Simulation summary

* Zn2GaAsO6 (space group C2/c), electrons: r2SCAN+SOC Seebeck coefficient at 900 K (doping 1e+18 per cm³) -468 μV/K, Seebeck coefficient at 900 K (doping 1e+19 per cm³) -274 μV/K, Seebeck coefficient at 900 K (doping 1e+20 per cm³) -109 μV/K
* tetragonal Mg2CdZn2Te5 (space group No. 119), valence-band holes: r2SCAN+SOC Seebeck coefficient at 900 K (doping 1e+18 per cm³) 646 μV/K, Seebeck coefficient at 900 K (doping 1e+19 per cm³) 448 μV/K, Seebeck coefficient at 900 K (doping 1e+20 per cm³) 256 μV/K, Seebeck coefficient at 900 K (doping 1e+21 per cm³) 95 μV/K
* orthorhombic MgHfN2 (space group No. 62), valence-band holes: HSE06+SOC Seebeck coefficient at 900 K (doping 1e+18 per cm³) 579 μV/K, Seebeck coefficient at 900 K (doping 1e+19 per cm³) 382 μV/K, Seebeck coefficient at 900 K (doping 1e+20 per cm³) 196 μV/K, Seebeck coefficient at 900 K (doping 1e+21 per cm³) 80 μV/K
* antifluorite dimagnesium plumbide, valence-band holes: r2SCAN+SOC (remark: The undoped crystal's own electrons and holes change the coefficient by 10 μV/K or more up to 10²⁰ per cm³ at 300 K, up to 10²⁰ at 600 K and up to 10²⁰ at 900 K, and the second set's often at heavier doping and lower temperature too. Those values, of which some even have their sign reversed, hang on the overlap, and on giving electrons and holes the same relaxation time. r2SCAN can close a real gap. HSE06 gives these bands no gap) Seebeck coefficient at 900 K (doping 1e+18 per cm³) -83 μV/K, Seebeck coefficient at 900 K (doping 1e+19 per cm³) -79 μV/K, Seebeck coefficient at 900 K (doping 1e+20 per cm³) -41 μV/K, Seebeck coefficient at 900 K (doping 1e+21 per cm³) 60 μV/K
* hexagonal ScGaO3 (space group No. 194), conduction electrons: HSE06+SOC Seebeck coefficient at 900 K (doping 1e+18 per cm³) -518 μV/K, Seebeck coefficient at 900 K (doping 1e+19 per cm³) -322 μV/K, Seebeck coefficient at 900 K (doping 1e+20 per cm³) -147 μV/K
* monoclinic RbTaO3 (space group C2/m), holes: r2SCAN+SOC (remark: The holes are so heavy that they may hop rather than move in bands, which the calculation assumes) Seebeck coefficient at 900 K (doping 1e+18 per cm³) 818 μV/K, Seebeck coefficient at 900 K (doping 1e+19 per cm³) 620 μV/K, Seebeck coefficient at 900 K (doping 1e+20 per cm³) 422 μV/K, Seebeck coefficient at 900 K (doping 1e+21 per cm³) 225 μV/K
* Tl3VSe4 (space group I-43m), holes: HSE06+SOC Seebeck coefficient at 900 K (doping 1e+18 per cm³) 815 μV/K, Seebeck coefficient at 900 K (doping 1e+19 per cm³) 617 μV/K, Seebeck coefficient at 900 K (doping 1e+20 per cm³) 418 μV/K, Seebeck coefficient at 900 K (doping 1e+21 per cm³) 221 μV/K
* In7RhGeO8 (space group F-43m), holes: r2SCAN+SOC (remark: The undoped crystal's own electrons and holes change the coefficient by 10 μV/K or more up to 10¹⁹ per cm³ at 900 K, and the second set's often at heavier doping and lower temperature too. Those values hang on the gap, and on giving electrons and holes the same relaxation time. r2SCAN usually makes a gap too narrow. HSE06 gives these bands a gap of 1.66 eV; The holes are so heavy that they may hop rather than move in bands, which the calculation assumes) Seebeck coefficient at 900 K (doping 1e+18 per cm³) 4 μV/K, Seebeck coefficient at 900 K (doping 1e+19 per cm³) 662 μV/K, Seebeck coefficient at 900 K (doping 1e+20 per cm³) 485 μV/K, Seebeck coefficient at 900 K (doping 1e+21 per cm³) 284 μV/K
* tetragonal Ag2CdO4 (space group No. 141), conduction electrons: r2SCAN+SOC (remark: The undoped crystal's own electrons and holes change the coefficient by 10 μV/K or more up to 10¹⁸ per cm³ at 600 K and up to 10¹⁹ at 900 K, and the second set's often at heavier doping and lower temperature too. Those values hang on the gap, and on giving electrons and holes the same relaxation time. r2SCAN usually makes a gap too narrow. HSE06 gives these bands a gap of 1.99 eV) Seebeck coefficient at 900 K (doping 1e+18 per cm³) -235 μV/K, Seebeck coefficient at 900 K (doping 1e+19 per cm³) -407 μV/K, Seebeck coefficient at 900 K (doping 1e+20 per cm³) -372 μV/K, Seebeck coefficient at 900 K (doping 1e+21 per cm³) -184 μV/K
* monoclinic Ag5InF8 (space group No. 12), valence-band holes: HSE06+SOC (remark: The holes are so heavy that they may hop rather than move in bands, which the calculation assumes) Seebeck coefficient at 900 K (doping 1e+18 per cm³) 861 μV/K, Seebeck coefficient at 900 K (doping 1e+19 per cm³) 662 μV/K, Seebeck coefficient at 900 K (doping 1e+20 per cm³) 464 μV/K, Seebeck coefficient at 900 K (doping 1e+21 per cm³) 268 μV/K
* orthorhombic CN (space group No. 58), valence-band holes: HSE06+SOC Seebeck coefficient at 900 K (doping 1e+18 per cm³) 588 μV/K, Seebeck coefficient at 900 K (doping 1e+19 per cm³) 391 μV/K, Seebeck coefficient at 900 K (doping 1e+20 per cm³) 201 μV/K, Seebeck coefficient at 900 K (doping 1e+21 per cm³) 65 μV/K
* Bi2MgO4 (space group C2/m), electrons: HSE06+SOC Seebeck coefficient at 900 K (doping 1e+18 per cm³) -578 μV/K, Seebeck coefficient at 900 K (doping 1e+19 per cm³) -381 μV/K, Seebeck coefficient at 900 K (doping 1e+20 per cm³) -194 μV/K, Seebeck coefficient at 900 K (doping 1e+21 per cm³) -81 μV/K
* monoclinic CdC4N2H4Cl2 (space group No. 12), valence-band holes: r2SCAN+SOC Seebeck coefficient at 900 K (doping 1e+18 per cm³) 799 μV/K, Seebeck coefficient at 900 K (doping 1e+19 per cm³) 601 μV/K, Seebeck coefficient at 900 K (doping 1e+20 per cm³) 403 μV/K, Seebeck coefficient at 900 K (doping 1e+21 per cm³) 212 μV/K
* hexagonal Sr4Nb2O9 (space group No. 176), conduction electrons: HSE06+SOC Seebeck coefficient at 900 K (doping 1e+18 per cm³) -748 μV/K, Seebeck coefficient at 900 K (doping 1e+19 per cm³) -550 μV/K, Seebeck coefficient at 900 K (doping 1e+20 per cm³) -353 μV/K, Seebeck coefficient at 900 K (doping 1e+21 per cm³) -159 μV/K
* tetragonal lutetium digermanate, conduction electrons: HSE06+SOC Seebeck coefficient at 900 K (doping 1e+18 per cm³) -524 μV/K, Seebeck coefficient at 900 K (doping 1e+19 per cm³) -327 μV/K, Seebeck coefficient at 900 K (doping 1e+20 per cm³) -149 μV/K
* rhombohedral Li8CeO6 (space group No. 148), conduction electrons: HSE06+SOC (remark: The electrons are so heavy that they may hop rather than move in bands, which the calculation assumes) Seebeck coefficient at 900 K (doping 1e+18 per cm³) -924 μV/K, Seebeck coefficient at 900 K (doping 1e+19 per cm³) -726 μV/K, Seebeck coefficient at 900 K (doping 1e+20 per cm³) -527 μV/K, Seebeck coefficient at 900 K (doping 1e+21 per cm³) -331 μV/K